bulk crystalline MgCl$_2$ (space group R-3m), etch reaction MgCl2(s) + N2H4(g) → MgCl2(N2H4)(g)
functional: rev-vdW-DF2//r²SCAN+rVV10
remark: only r2SCAN+rVV10 has a lab check's verdict
overall reaction energy per removed atom: 1.14 eV

chlorine-terminated m-HfO$_2$(-111) with a Cl surface density of 9.2 nm⁻², reaction Hf* + 4 Cl* + Hdmae(g) → Hf vacancy + HfCl3(dmae)(g) + HCl(g) (dmae = 2-dimethylaminoethoxide) at a top Hf atom (originally bonded to 4 O and 3 Cl), 1.31 nm² supercell
functional: rev-vdW-DF2//r²SCAN+rVV10
remark: r2SCAN+rVV10 missed its lab check on which materials etch; includes the strain of a crowded layer; may include a rearrangement of the surface
overall reaction energy per removed atom: 0.31 eV

bulk crystalline LaF$_3$ (space group P-3c1), etch reaction LaF3(s) + NMe3(g) → LaF3(NMe3)(g)
functional: rev-vdW-DF2//r²SCAN+rVV10
remark: only r2SCAN+rVV10 has a lab check's verdict
overall reaction energy per removed atom: 2.86 eV

bulk crystalline ZrF$_4$ (space group C2/c), etch reaction ZrF4(s) + CF3COOH(g) → ZrF3(CF3COO)(g) + HF(g)
functional: RPBE//r²SCAN+rVV10
remark: only r2SCAN+rVV10 has a lab check's verdict
overall reaction energy per removed atom: 0.84 eV

α-AlF$_3$(01-12) (CN = 5 site), reaction Al* + 3 F* + Hacac(g) → Al vacancy + AlF2(acac)(g) + HF(g) at a top Al atom (originally bonded to 5 F), 1.92 nm² supercell
functional: ωB97M-V//r²SCAN+rVV10
remark: r2SCAN+rVV10 missed its lab check on which materials etch
overall reaction energy per removed atom: 4.25 eV

bulk crystalline ZnF$_2$ (space group P42/mnm), etch reaction ZnF2(s) + Hhfac(g) → ZnF(hfac)(g) + HF(g)
functional: RPBE//r²SCAN+rVV10
remark: only r2SCAN+rVV10 has a lab check's verdict
overall reaction energy per removed atom: 1.03 eV

bulk CuCl2 (space group C2/m), etch reaction CuCl2(s) + CH3OH(g) → CuCl(OCH3)(g) + HCl(g)
functional: rev-vdW-DF2//r²SCAN+rVV10
remark: only r2SCAN+rVV10 has a lab check's verdict
overall reaction energy per removed atom: 2.05 eV

amorphous HfF4, reaction Hf* + 4 F* + 2 SiCl4(g) → Hf vacancy + HfF2Cl2(g) + 2 SiFCl3(g) at a top Hf atom (originally bonded to 6 F), 1.39 nm² cell
functional: rev-vdW-DF2//r²SCAN+rVV10
remark: r2SCAN+rVV10 missed its lab check on which materials etch; one site of one small amorphous model
overall reaction energy per removed atom: 1.69 eV